| Formula | Case | Method | Remark | Result |
|---|---|---|---|---|
| a bilayer of MoSSe (Se-Mo-S from the bottom) on MoSSe (S-Mo-Se from the bottom) in AbA BcB stacking | at +2% biaxial strain, sites lettered from the bottom, anions in capitals | rev-vdW-DF2 | not checked against measurements | VB edge position relative to E<sub>vac</sub> on the upper side -5.959 eV; E<sub>CBM</sub> − E<sub>vac</sub> (top side) -4.933 eV |
| HfS<sub>2</sub>/CuInP<sub>2</sub>Se<sub>6</sub> heterostructure (monolayer on polar monolayer) | √3×√3-on-1×1 heterostructure, rotation angle θ = 30°, misfit strain in the polar layer, which is polarized away from the HfS<sub>2</sub> on its Cu-free side | r2SCAN+rVV10 | not checked against measurements | valence-band maximum (VBM) referenced to the upper vacuum level, at the zone-folded Γ point of the supercell -5.859 eV; contribution of layer 1 from the bottom to the valence band maximum 100 %; contribution of layer 2 from the bottom to the valence band maximum 0.00 %; conduction band minimum relative to the vacuum above, at M in the supercell's folded zone -5.124 eV; share of the CBM partial charge density in layer 1 from the bottom 2 %; share of the CBM partial charge density in layer 2 from the bottom 98 % |
| SnSSe stacked AbC AcB on a SnSe<sub>2</sub> layer, its S side down and Se side up (S-Sn-Se) | site order bottom to top, uppercase = anion, coherently strained layers | rev-vdW-DF2 | not checked against measurements | VB edge position relative to E<sub>vac</sub> on the upper side -5.822 eV; E<sub>CBM</sub> − E<sub>vac</sub> (top side) -5.401 eV |
| AbbA/CaB-stacked HfSSe over GaSe (S, Hf and Se planes from the bottom up) | site order bottom to top, uppercase = anion, coherently strained layers | rev-vdW-DF2 with spin-orbit coupling | not checked against measurements | VB edge position at Γ relative to E<sub>vac</sub> on the upper side -5.910 eV; contribution of layer 1 from the bottom to the valence band maximum 2 %; contribution of layer 2 from the bottom to the valence band maximum 98 %; CB edge position (M point) vs. top vacuum level -5.192 eV; share of the CBM partial charge density in layer 1 from the bottom 1 %; share of the CBM partial charge density in layer 2 from the bottom 99 % |
| SnSSe stacked AbC BaC on a ZrS<sub>2</sub> layer, its Se side down and S side up (Se-Sn-S) | site order bottom to top, uppercase = anion, coherently strained layers | optB86b-vdW | not checked against measurements | VB edge position relative to E<sub>vac</sub> on the upper side -6.307 eV; E<sub>CBM</sub> − E<sub>vac</sub> (top side) -5.751 eV |
| α-In<sub>2</sub>Se<sub>3</sub>-type monolayer In<sub>2</sub>S<sub>2</sub>Se (S-In-S-In-Se, bottom to top) | geometry optimized from a polar guess, CN 4 metal at the bottom and CN 6 metal at the top | DFT-r2SCAN | not checked against measurements; another form is lower than the polar one | VB edge position relative to E<sub>vac</sub> on the upper side -6.638 eV; E<sub>CBM</sub> − E<sub>vac</sub> (top side) -5.718 eV |
| heterobilayer of antiparallel GaSe-type AlS stacked on PtS<sub>2</sub> in the AbC AccA configuration | site order bottom to top, uppercase = anion, coherently strained layers | optB86b-vdW | not checked against measurements | VB edge position relative to E<sub>vac</sub> on the upper side -5.999 eV; E<sub>CBM</sub> − E<sub>vac</sub> (top side) -4.488 eV |
| Ga<sub>2</sub>Se<sub>2</sub>Te quintuple layer of α-In<sub>2</sub>Se<sub>3</sub> type (Se-Ga-Te-Ga-Se from the top) | geometry optimized from a polar guess, CN 4 metal at the bottom and CN 6 metal at the top | r2SCAN+rVV10 | not checked against measurements; rough, as the gap is nearly or fully closed; the polar form is unstable; another form is lower than the polar one | VB edge position at Γ relative to E<sub>vac</sub> on the upper side -5.347 eV; E<sub>C</sub>(Γ) − E<sub>vac</sub>,top -5.220 eV |
| a 4-layer stack of GaS in AbbA BccB CbbC AccA stacking | sites lettered from the bottom, anions in capitals | rev-vdW-DF2 with spin-orbit coupling | not checked against measurements | E<sub>VBM</sub> − E<sub>vac</sub> (top-side vacuum, k at 0.10 of Γ→K) -5.903 eV; contribution of layer 1 from the bottom to the valence band maximum 14 %; contribution of layer 2 from the bottom to the valence band maximum 36 %; contribution of layer 3 from the bottom to the valence band maximum 36 %; contribution of layer 4 from the bottom to the valence band maximum 14 %; E<sub>C</sub>(Γ) − E<sub>vac</sub>,top -4.163 eV |
| parallel-stacked bilayer MoSi<sub>2</sub>N<sub>4</sub> (AbBcBbA BcCaCcB) | strain: +2% biaxial, stacking order: bottom → top, anions: uppercase | optB86b-vdW | not checked against measurements | VB edge position relative to E<sub>vac</sub> on the upper side -5.189 eV; E<sub>CBM</sub> − E<sub>vac</sub> (top side) -4.041 eV |
| Janus WSSe homobilayer with atomic sequence S-W-Se-Se-W-S and stacking sequence AbA BcB from bottom to top | out-of-plane pressure of 8 GPa, stacking labeled bottom to top, anions in uppercase | HSE06 on r2SCAN+rVV10 geometries | not checked against measurements | VB edge position at Γ relative to E<sub>vac</sub> on the upper side -5.756 eV; contribution of layer 1 from the bottom to the valence band maximum 44 %; contribution of layer 2 from the bottom to the valence band maximum 56 %; energy of the conduction band bottom at K with the top-side vacuum level set to zero -4.206 eV; share of the CBM partial charge density in layer 1 from the bottom 100 %; share of the CBM partial charge density in layer 2 from the bottom 0.00 % |
| bilayer of GaSe-type GaInS2 (S-Ga-In-S from the bottom) on HfSe2 in AbC BaaB stacking | site order bottom to top, uppercase = anion, coherently strained layers | optB86b-vdW | not checked against measurements | VB edge position relative to E<sub>vac</sub> on the upper side -6.022 eV; E<sub>CBM</sub> − E<sub>vac</sub> (top side) -5.554 eV |
| bilayer of GaSe-type Ga2SeTe (Se-Ga-Ga-Te from the bottom) on SnSe2 in AbC AbbA stacking | site order bottom to top, uppercase = anion, coherently strained layers | rev-vdW-DF2 | not checked against measurements; rough, as the gap is nearly or fully closed | VB edge position relative to E<sub>vac</sub> on the upper side -5.093 eV; E<sub>CBM</sub> − E<sub>vac</sub> (top side) -5.036 eV |
| 2L Al<sub>2</sub>Te<sub>3</sub> (α-In<sub>2</sub>Se<sub>3</sub> type, fourfold sides outward, AbBcA BaCcB) | bottom-up stacking notation, uppercase anions | rev-vdW-DF2 with spin-orbit coupling | not checked against measurements | VBM with respect to the top-side vacuum level (at 0.26 of the way from Γ to M) -4.301 eV; contribution of layer 1 from the bottom to the valence band maximum 75 %; contribution of layer 2 from the bottom to the valence band maximum 25 %; conduction-band minimum E<sub>CBM</sub> at fractional position 0.91 along Γ→M, with the vacuum level above set to zero -3.658 eV; share of the CBM partial charge density in layer 1 from the bottom 18 %; share of the CBM partial charge density in layer 2 from the bottom 82 % |
| a bilayer of BiTeI (Te-Bi-I from the bottom) on BiTeI (I-Bi-Te from the bottom) in AcB CbA stacking | sites lettered from the bottom, anions in capitals | r2SCAN+rVV10 | not checked against measurements | VB edge position at Γ relative to E<sub>vac</sub> on the upper side -5.846 eV; contribution of layer 1 from the bottom to the valence band maximum 50 %; contribution of layer 2 from the bottom to the valence band maximum 50 %; E<sub>C</sub>(Γ) − E<sub>vac</sub>,top -4.329 eV; share of the CBM partial charge density in layer 1 from the bottom 50 %; share of the CBM partial charge density in layer 2 from the bottom 50 % |
| two-layer stack of CdI<sub>2</sub>-type ZnBr<sub>2</sub> atop ZrSe<sub>2</sub> in antiparallel AbC AcB order | site order bottom to top, uppercase = anion, coherently strained layers | HSE06 on r2SCAN+rVV10 geometries | not checked against measurements | VB edge position at Γ relative to E<sub>vac</sub> on the upper side -6.032 eV; contribution of layer 1 from the bottom to the valence band maximum 100 %; contribution of layer 2 from the bottom to the valence band maximum 0.00 %; CB edge position (M point) vs. top vacuum level -4.935 eV; share of the CBM partial charge density in layer 1 from the bottom 100 %; share of the CBM partial charge density in layer 2 from the bottom 0.00 % |
| bilayer of GaSe-type GaInS2 (S-In-Ga-S from the bottom) on GaSe in AbbA BaaB stacking | site order bottom to top, uppercase = anion, coherently strained layers | rev-vdW-DF2 with spin-orbit coupling | not checked against measurements | E<sub>VBM</sub> − E<sub>vac</sub> (top-side vacuum, k at 0.18 of Γ→K) -5.648 eV; contribution of layer 1 from the bottom to the valence band maximum 80 %; contribution of layer 2 from the bottom to the valence band maximum 20 %; E<sub>C</sub>(Γ) − E<sub>vac</sub>,top -4.611 eV; share of the CBM partial charge density in layer 1 from the bottom 12 %; share of the CBM partial charge density in layer 2 from the bottom 88 % |
| bilayer of GaSe-type GaInTe2 (Te-Ga-In-Te from the bottom) in AbbA CbbC stacking | bottom-up stacking notation, uppercase anions | r2SCAN+rVV10 | not checked against measurements | E<sub>VBM</sub> − E<sub>vac</sub> (top-side vacuum, k at 0.12 of Γ→K) -5.332 eV; contribution of layer 1 from the bottom to the valence band maximum 42 %; contribution of layer 2 from the bottom to the valence band maximum 58 %; CB edge position (M point) vs. top vacuum level -4.124 eV; share of the CBM partial charge density in layer 1 from the bottom 76 %; share of the CBM partial charge density in layer 2 from the bottom 24 % |
| a bilayer of PtSSe (S-Pt-Se from the bottom) on PtSe2 in AbC AbC stacking | sites lettered from the bottom, anions in capitals, strained to a common lattice | DFT (LDA) | not checked against measurements | VB edge position relative to E<sub>vac</sub> on the upper side -4.693 eV; E<sub>CBM</sub> − E<sub>vac</sub> (top side) -4.512 eV |
| a bilayer of GaSe-type Ga2SSe (S-Ga-Ga-Se from the bottom) on PtSe2 in AbC AccA stacking | sites lettered from the bottom, anions in capitals, strained to a common lattice | r2SCAN+rVV10 | not checked against measurements | E<sub>VBM</sub> − E<sub>vac</sub> (top-side vacuum, k at 0.21 of Γ→K) -5.500 eV; contribution of layer 1 from the bottom to the valence band maximum 73 %; contribution of layer 2 from the bottom to the valence band maximum 27 %; conduction-band minimum E<sub>CBM</sub> at fractional position 0.48 along Γ→M, with the vacuum level above set to zero -3.991 eV; share of the CBM partial charge density in layer 1 from the bottom 96 %; share of the CBM partial charge density in layer 2 from the bottom 4 % |
| bilayer of MoSiGeN4 (N-Si-N-Mo-N-Ge-N from the bottom) in AbBcBbA BaAcAaB stacking | bottom-up stacking notation, uppercase anions | HSE06 on r2SCAN+rVV10 geometries | not checked against measurements | VB edge position at Γ relative to E<sub>vac</sub> on the upper side -6.177 eV; contribution of layer 1 from the bottom to the valence band maximum 1 %; contribution of layer 2 from the bottom to the valence band maximum 99 %; energy of the conduction band bottom at K with the top-side vacuum level set to zero -4.898 eV; share of the CBM partial charge density in layer 1 from the bottom 100 %; share of the CBM partial charge density in layer 2 from the bottom 0.00 % |
| bilayer of GaSe-type GaInS2 (S-Ga-In-S from the bottom) on PtSe2 in AbC AbbA stacking | site order bottom to top, uppercase = anion, coherently strained layers | r2SCAN+rVV10 | not checked against measurements | E<sub>VBM</sub> − E<sub>vac</sub> (top-side vacuum, k at 0.24 of Γ→K) -6.143 eV; contribution of layer 1 from the bottom to the valence band maximum 74 %; contribution of layer 2 from the bottom to the valence band maximum 26 %; conduction-band minimum E<sub>CBM</sub> at fractional position 0.48 along Γ→M, with the vacuum level above set to zero -4.652 eV; share of the CBM partial charge density in layer 1 from the bottom 96 %; share of the CBM partial charge density in layer 2 from the bottom 4 % |
| an α-In2Se3-type monolayer of Ga2Te3 | relaxed from a polar start, fourfold metal below and sixfold above | DFT-PBEsol | not checked against measurements; the polar form is unstable; another form is lower than the polar one | VB edge position relative to E<sub>vac</sub> on the upper side -5.097 eV; E<sub>CBM</sub> − E<sub>vac</sub> (top side) -4.947 eV |
| monolayer CdCl<sub>2</sub> on monolayer SnSe<sub>2</sub> (parallel, AbC BcA stacking) | site order bottom to top, uppercase = anion, coherently strained layers | HSE06 on r2SCAN+rVV10 geometries | not checked against measurements | VBM with respect to the top-side vacuum level (at 0.25 of the way from Γ to M) -6.493 eV; contribution of layer 1 from the bottom to the valence band maximum 100 %; contribution of layer 2 from the bottom to the valence band maximum 0.00 %; CB edge position (M point) vs. top vacuum level -5.032 eV; share of the CBM partial charge density in layer 1 from the bottom 99 %; share of the CBM partial charge density in layer 2 from the bottom 1 % |